Task: estimate the CHGNet 0.3.0 (machine-learned potential) result for 14H-silicon carbide (P3m1) (+1% biaxial strain in the (10-10) plane).
Answer: energy relative to the unstrained cell 1.667 meV/atom and mean in-plane stress, positive in tension 2.806 GPa

Q: What does PET-MAD-S 1.6 (machine-learned potential) give for BeNi (Pm-3m) (-0.8% biaxial strain in the (001) plane)?
A: The energy relative to the unstrained cell is 0.934 meV/atom and the mean in-plane stress, positive in tension is -2.243 GPa.

Q: What does GGA-PBEsol give for PbCdTe<sub>2</sub> (C2/m) (-1.5% biaxial strain in the (001) plane, other dimensions held)?
A: The energy relative to the unstrained cell is 5.479 meV/atom and the mean in-plane stress, positive in tension is -1.927 GPa.

Task: estimate the rigid-ion Morse (force field) result for Mg<sub>2</sub>Zn<sub>5</sub>O<sub>7</sub> (Cm) (+2.4% biaxial strain in the (001) plane).
Answer: energy relative to the unstrained cell 9.387 meV/atom and mean in-plane stress, positive in tension 5.332 GPa

Task: estimate the LDA result for tantalum pentoxide (Ta<sub>2</sub>O<sub>5</sub>) (Cmmm) (-2.4% biaxial strain in the (001) plane).
Answer: energy relative to the unstrained cell 33.28 meV/atom and mean in-plane stress, positive in tension -17.61 GPa

Q: What does MACE-MPA-0 (machine-learned potential) give for Ga<sub>4</sub>N<sub>2</sub>PAs (P3m1) (+1.5% uniaxial strain along [0001])?
A: The energy relative to the unstrained cell is 1.467 meV/atom and the uniaxial stress, positive in tension is 1.870 GPa.

Q: What does MACE-MPA-0+D3(BJ) (machine-learned potential) give for WMoSe<sub>2</sub>Te<sub>2</sub> (P-6m2) (+1.2% biaxial strain in the (0001) plane)?
A: The energy relative to the unstrained cell is 3.467 meV/atom and the mean in-plane stress, positive in tension is 2.057 GPa.

Task: estimate the PET-OMAD-S (machine-learned potential) result for Al<sub>4</sub>P<sub>2</sub>AsSb (Cm) (+3% uniaxial strain along [010]).
Answer: energy relative to the unstrained cell 5.257 meV/atom and uniaxial stress, positive in tension 2.488 GPa

Q: What does r²SCAN+D3(BJ) give for ordered Ga<sub>0.75</sub>Al<sub>0.25</sub>Sb (R3m) (-2% uniaxial strain along [0001])?
A: The energy relative to the unstrained cell is 3.790 meV/atom and the uniaxial stress, positive in tension is -2.066 GPa.

Task: estimate the r²SCAN+SOC result for YPtSb (F-43m) (+2% biaxial strain in the (001) plane, other dimensions held).
Answer: energy relative to the unstrained cell 13.99 meV/atom and mean in-plane stress, positive in tension 4.438 GPa

Q: What does GGA-PBEsol give for TbCuIn (P-62m) (-2.25% biaxial strain in the (0001) plane) (remark: doubtful)?
A: The energy relative to the unstrained cell is 5.804 meV/atom.

Q: What does RPBE give for NaLiSb<sub>2</sub>F<sub>12</sub> (R-3m) (-0.8% biaxial strain in the (10-10) plane)?
A: The energy relative to the unstrained cell is 0.267 meV/atom and the mean in-plane stress, positive in tension is -0.269 GPa.

Task: estimate the PET-OMat-S (machine-learned potential) result for full-Heusler NbFe<sub>2</sub>Al (+1.5% biaxial strain in the (001) plane).
Answer: energy relative to the unstrained cell 7.746 meV/atom and mean in-plane stress, positive in tension 6.223 GPa

Task: estimate the PET-MAD-S 1.6 (machine-learned potential) result for delta-titanium hydride (-2.4% uniaxial strain along [111]).
Answer: energy relative to the unstrained cell 1.278 meV/atom and uniaxial stress, positive in tension -2.284 GPa

Task: estimate the PET-MAD-S 1.6 (machine-learned potential) result for AgCu<sub>5</sub>Sn<sub>2</sub> (Pm) (+2% biaxial strain in the (010) plane).
Answer: energy relative to the unstrained cell 4.904 meV/atom and mean in-plane stress, positive in tension 2.585 GPa

Task: estimate the SevenNet-l3i5 (machine-learned potential) result for Ti<sub>12</sub>BCSi<sub>4</sub> (P-62m) (+0.8% biaxial strain in the (0001) plane).
Answer: energy relative to the unstrained cell 1.400 meV/atom and mean in-plane stress, positive in tension 1.902 GPa

Task: estimate the GGA-PBEsol result for a free-standing 2D crystal of SbVC<sub>2</sub> (-1.2% biaxial strain in its plane).
Answer: energy relative to the unstrained cell 5.254 meV/atom and mean in-plane stress, positive in tension -2.913 N/m

Q: What does PET-OMat-S (machine-learned potential) give for Li<sub>3</sub>Fe<sub>3</sub>NbO<sub>8</sub> (R-3m) (+0.75% uniaxial strain along [0001])?
A: The energy relative to the unstrained cell is 0.240 meV/atom and the uniaxial stress, positive in tension is 0.942 GPa.

Task: estimate the GGA-PBEsol result for Al<sub>2</sub>CS (P3m1) (-2.4% biaxial strain in the (11-20) plane).
Answer: energy relative to the unstrained cell 12.53 meV/atom and mean in-plane stress, positive in tension -5.323 GPa

Q: What does PET-MAD-S 1.6 (machine-learned potential) give for HgGaAlO4 (R3m) (+3% shear strain between [11-20] and [0001])?
A: The energy relative to the unstrained cell is 1.507 meV/atom and the shear stress is 1.465 GPa.

Q: What does GGA-PBEsol give for L12 PtAu<sub>3</sub> (Pm-3m) (+1% uniaxial strain along [111])?
A: The energy relative to the unstrained cell is 0.610 meV/atom and the uniaxial stress, positive in tension is 1.185 GPa.

Q: What does GGA-PBE give for IrCoCu2Al4 (Cmm2) (+2.25% uniaxial strain along [010])?
A: The energy relative to the unstrained cell is 5.264 meV/atom and the uniaxial stress, positive in tension is 5.679 GPa.

Task: estimate the PET-OMAD-S+D3(BJ) (machine-learned potential) result for ordered SnS<sub>0.6</sub>Se<sub>1.4</sub> (Cm) (+2.4% shear strain between [010] and [100]).
Answer: energy relative to the unstrained cell 1.511 meV/atom and shear stress 0.870 GPa

Task: estimate the GGA-PBEsol result for NaLaScNbO<sub>6</sub> (C2/m) (+3% uniaxial strain along [100]).
Answer: energy relative to the unstrained cell 7.418 meV/atom and uniaxial stress, positive in tension 6.305 GPa